DFT results

compound  theory  W_sep [J m-2]  shortest interatomic distance across the interface [Å]  dipole-induced potential shift at the interface [eV]
tetragonal AlGaAs2(100) [zincblende (110)] deposited on rhombohedral NaInS2(10-14)  r²SCAN+rVV10  0.712  2.34  1.67